Calculated properties

crystal; symmetry; system; theory; result; experimental value
ordered MoS1.25Te0.75; P3m1; -; r²SCAN+D3(BJ); "lattice constant a 3.297 angstrom; c 26.08 angstrom"; -
BaPtSi3; I4mm; Sr substituting for Ba, 1 in 5; r²SCAN; "lattice constant a 4.411 angstrom; c 10.01 angstrom; avg. dopant–NN distance (17 neighbors) 3.342 angstrom; volumetric strain based on volume per atom -1.204 %"; -
SnSiGe2; P3m1; P substituting for Ge (next to 4 Si), 1 in 16; GGA-PBE; "lattice constant a 4.173 angstrom; c 13.59 angstrom; avg. dopant–NN distance (4 neighbors) 2.428 angstrom; volumetric strain based on volume per atom -0.709 %"; -
MoNi; -; thin (101)-oriented layer, parent-cubic {111} orientation, with a thickness of about 11 Å; GGA-PBEsol; "lattice constant a 2.609 angstrom; unit cell dimension b 4.561 angstrom; avg. NN distance r_NN 2.560 angstrom; thickness excluding van der Waals radii 8.466 angstrom"; -
silicon carbide; P3m1; B_{C} (site 3 of 5), B doping level: 20%; GGA-PBEsol; "lattice constant a 3.094 angstrom; c 13.04 angstrom; avg. dopant–NN distance (4 neighbors) 2.011 angstrom; volumetric strain based on volume per atom 4.021 %"; -
hafnium silicate; I41/amd; -; GGA-PBE; "lattice constant a 6.621 angstrom; c 6.006 angstrom; calculated density 6.826 g/cc; avg. NN distance r_NN 1.720 angstrom; shortest nearest-neighbor distance 1.639 angstrom"; a = 6.573 Å (zircon type (hafnon), synthetic), density 7 g/cm³ (tetragonal, 298 K)
fcc nickel; -; Zn_{Ni}, substituted fraction x = 1/27; GGA-PBE; "lattice constant a 3.527 angstrom; avg. dopant–NN distance (12 neighbors) 2.507 angstrom; volumetric strain based on volume per atom 0.679 %"; -
InGaO3; Cm; -; GGA-PBEsol; "lattice constant a 12.52 angstrom; unit cell dimension b 3.230 angstrom; c 6.025 angstrom"; -
ordered Ti0.5Hf0.5O2; F-43m; Ga_{Hf}, substituted fraction x = 1/4; GGA-PBEsol; "lattice constant a 8.570 angstrom; avg. dopant–NN distance (4 neighbors) 1.831 angstrom; volumetric strain based on volume per atom -2.490 %"; -
ordered W0.5Mo0.5C; Pmm2; B_{C} (next to 4 Mo and 2 W), B doping level: 12.5%; GGA-PBEsol; "lattice constant a 2.830 angstrom; unit cell dimension b 2.904 angstrom; c 5.025 angstrom; avg. dopant–NN distance (6 neighbors) 2.209 angstrom; volumetric strain based on volume per atom 1.075 %"; -
ordered GaSe0.75S0.25; P3m1; Pb_{Ga} (site 3 of 4), Pb doping level: 25%; PBE+D3(BJ); "lattice constant a 3.766 angstrom; c 16.12 angstrom; avg. dopant–NN distance (4 neighbors) 2.862 angstrom"; -
Fe2CoNi; P4/mmm; -; GGA-PBEsol; "lattice constant a 2.875 angstrom; c 5.368 angstrom; calculated density 8.580 g/cc; avg. NN distance r_NN 2.436 angstrom; shortest nearest-neighbor distance 2.435 angstrom"; -
tantalum nitride; P-6m2; (0001) biaxial strain, ε_∥ = -2.4%; GGA-PBEsol; "lattice constant a 2.854 angstrom; c 2.898 angstrom"; unstrained TaN (δ, WC type, P-6m2): a = 2.925, c = 2.876 Å (N-deficient, TaN0.80-TaN0.90)
LaYTa2O8; P2; Cl_{O} (site 1 of 4), Cl doping level: 6.25%; GGA-PBE; "lattice constant a 5.271 angstrom; unit cell dimension b 5.913 angstrom; c 5.520 angstrom; ⟨d_NN⟩ at the dopant site 2.422 angstrom; volumetric strain based on volume per atom 6.752 %"; -
TaMoS4; P-6m2; Cl substituting for S (next to 3 Mo), 1 in 16; PBE+D3(BJ); "lattice constant a 3.228 angstrom; c 11.89 angstrom; avg. dopant–NN distance (3 neighbors) 2.481 angstrom; volumetric strain based on volume per atom -0.892 %"; -
InGa3Al2P6; C2; -; r²SCAN; "lattice constant a 12.38 angstrom; unit cell dimension b 5.531 angstrom; c 7.834 angstrom; calculated density 3.681 g/cc; avg. NN distance r_NN 2.378 angstrom; angle between the a and c axes of the conventional cell 108.5 deg"; -
pyrite-type NiS2; Pa-3; Sn substituting for Ni, 1 in 8; GGA-PBEsol; "lattice constant a 5.633 angstrom; avg. dopant–NN distance (6 neighbors) 2.606 angstrom; volumetric strain based on volume per atom 6.266 %"; -
Fe3Co2Ni; Cmmm; -; GGA-PBE; "lattice constant a 3.891 angstrom; unit cell dimension b 11.68 angstrom; c 3.030 angstrom"; -
Ge2SiN4; R3m; C substituting for N (site 4 of 4), 6.25% C; GGA-PBEsol; "lattice constant a 5.709 angstrom; c 14.12 angstrom; avg. dopant–NN distance (4 neighbors) 1.959 angstrom; volumetric strain based on volume per atom 0.976 %"; -
ordered MnZr0.5Ti0.5O3; R3; -; GGA-PBEsol; "lattice constant a 5.237 angstrom; c 14.14 angstrom"; -
CsKSe; F-43m; -; GGA-PBEsol; "lattice constant a 8.005 angstrom; calculated density 3.249 g/cc; avg. NN distance r_NN 3.466 angstrom; shortest nearest-neighbor distance 3.466 angstrom"; -
MnCoPtNi; Pmm2; -; GGA-PBEsol; "lattice constant a 2.642 angstrom; unit cell dimension b 3.579 angstrom; c 5.186 angstrom; calculated density 12.45 g/cc; avg. NN distance r_NN 2.474 angstrom; shortest nearest-neighbor distance 2.426 angstrom"; -
Cu3BiS3; P212121; Se_{S} (site 2 of 3), substituted fraction x = 1/12; GGA-PBE; "lattice constant a 6.905 angstrom; unit cell dimension b 7.783 angstrom; c 10.46 angstrom; avg. dopant–NN distance (4 neighbors) 2.530 angstrom; volumetric strain based on volume per atom 0.900 %"; -
VWO4; Pc; -; GGA-PBE; "lattice constant a 4.940 angstrom; unit cell dimension b 4.929 angstrom; c 5.156 angstrom; calculated density 8.088 g/cc; avg. NN distance r_NN 2.005 angstrom; angle between the a and c axes of the conventional cell 102.2 deg"; -